Compound, Symmetry, System, Theory, Distance between Ga and its nearest neighbor O in the +1 charge state [Å], Gallium displacement from the lattice site in the +1 charge state [Å]
ordered Mg0.5Zn0.5O, "Pmc2_1, #26", "gallium replacing zinc (GaZn), chemically ordered alloy", DFT-HSE06, 1.86, 0.01